compound  system  theory  remark  QTAIM charge of F in the presence of the core hole, including the hole's charge [e]  number of electrons gained by the adsorbate on core-hole formation from Bader analysis, which overestimates the charge transfer
bare (001) surface of monoclinic HfO2  F atom (bonded to S; one of 5 alike) of intact adsorbed SF6, adsorbed at an areal density of 0.95/nm²  r²SCAN on r²SCAN+rVV10 geometries  the surface is metastable, as it has a lower form; less sure, as electrons probably drifted into a level that the hole pulls down  0.05  0.22